Calculated properties

Q: What does PET-MAD-S 1.6+D3(BJ) (machine-learned potential) give for monoclinic CsK3Cd2Hg2Sb4 (#10) ((2+2) SL)?
A: The bulk modulus is 25 GPa.

Task: estimate the HSE06@PBE result for a sheet of SiSSe (two layers, parallel, Se over S).
Answer: computed band gap 0.99 eV